First-principles data

Task: estimate the r2SCAN result for the (0001) surface of β-Ge3N4 [P63/m] (7.8 Å film).
Answer: electron affinity 5.0 eV

Task: estimate the r2SCAN result for a free-standing 2D crystal of WTeS [C2/m] (2L).
Answer: electron affinity 3.7 eV

Q: What does PBE+D3(BJ) give for the (100) facet of ordered In0.5Ga0.5P [Pmn21] (4.0-Å-thick slab)?
A: The electron affinity is 3.7 eV.

Task: estimate the PBEsol result for the (110) facet of B1 LiCl (16.1-Å-thick slab).
Answer: electron affinity 1.5 eV

Task: estimate the PBE result for the (100) facet of YTaO4 [P21] (5.1-Å-thick slab).
Answer: electron affinity 3.8 eV

Task: estimate the PBEsol result for the (11-20) facet of ordered Cd0.5Zn0.5S [P3m1] (9.8-Å-thick slab).
Answer: electron affinity 4.1 eV

Q: What does revPBE+D3(BJ) give for a (110) thin film of Ca2SrPBi (roughly 9 angstroms thick, using the ordered phase's crystallographic axes, outermost bismuth atoms replaced by arsenic)?
A: The electron affinity is 3.1 eV.

Task: estimate the PBE+D3 result for the (100) facet of ordered In0.2Ga0.4Al0.4Sb [Imm2] (4.5-Å-thick slab).
Answer: electron affinity 3.7 eV

When SnTe (cubic, Fm-3m) is measured, the electron affinity is 4.5 eV (298 K).
Q: What does PBEsol give for a free-standing 2D crystal of SnTe [R-3m] (number of layers: 1)?
A: The electron affinity is 4.0 eV.

Q: What does PBE+D3 give for a free-standing 2D crystal of ordered BiSbSe1.5S0.5Te [Pm] (2L) (remark: doubtful)?
A: The electron affinity is 4.7 eV.

Q: What does LDA give for the (001) surface of LaYO3 [C2/m] (5.7 Å film)?
A: The electron affinity is 1.9 eV.

Q: What does r2SCAN give for the (11-20) facet of InGaBAs3 [P3m1] (5.9-Å-thick slab)?
A: The electron affinity is 4.6 eV.

Task: estimate the PBE+D3(BJ) result for the (100) surface of rutile GeO2 [P42/mnm] (11.2 Å film).
Answer: electron affinity 6.5 eV

Q: What does r2SCAN+D4 give for a (11-20) thin film of B2NP (roughly 7 angstroms thick, using the ordered phase's crystallographic axes, outermost phosphorus atoms replaced by arsenic)?
A: The electron affinity is 4.4 eV.

Task: estimate the PBE result for a free-standing 2D crystal of HfZrSnSe6 [P312] (2L).
Answer: electron affinity 5.7 eV

Task: estimate the HSE06@PBE result for the (11-20) facet of ordered Ga0.5Al0.5P [R3m] (5.8-Å-thick slab).
Answer: electron affinity 4.8 eV